Computed values

Task: estimate the harmonic transition-state theory on optB88-vdW//rev-vdW-DF2 result for the reaction CoCp(CO)2* → Co(CO)2* + (Cp)* on Si-terminated CoSi2(111) precovered with 16.1 Si per nm² (1.49 nm² cell) (remark: the same calculation in rev-vdW-DF2 missed its lab check on clean surfaces' barriers; DFT didn't follow the whole path; may be too fast, as any rise to the separated fragments isn't counted).
Answer: log10 of the forward rate constant in s⁻¹ at 200 °C 9.3, log10 of the forward rate constant in s⁻¹ at 300 °C 9.9, log10 of the forward rate constant in s⁻¹ at 400 °C 10.3 and log10 of the fraction of gas-phase collisions with the surface that lead to reaction at 300 °C -0.4

Task: estimate the harmonic transition-state theory on r2SCAN+rVV10//rev-vdW-DF2 result for the reaction Cu(dmap)2* + H* → Cu(dmap)* + Hdmap* on Al-terminated θ-CuAl2(001) precovered with 16.4 H per nm² (1.83 nm² cell, Hdmap: 1-dimethylamino-2-propanol, dmap: 1-dimethylamino-2-propoxide) (remark: the same calculation in rev-vdW-DF2 missed its lab check on clean surfaces' barriers; the surface itself rearranges; a bond is so stretched that an adsorbate may be little more than its pieces; the layer rearranges into a higher form than its reference, and a lower one may exist; an adsorbed state may be short-lived; it may split as it lands; the barrier may be far too high, as the path may not begin at the reactant's lowest pose; may include a further rebuilding of the surface; may be too fast, as any rise to the separated fragments isn't counted).
Answer: log10 of the forward rate constant in s⁻¹ at 200 °C, per site at unit coverages -24.8, log10 of the forward rate constant in s⁻¹ at 300 °C, per site at unit coverages -18.2 and log10 of the forward rate constant in s⁻¹ at 400 °C, per site at unit coverages -13.5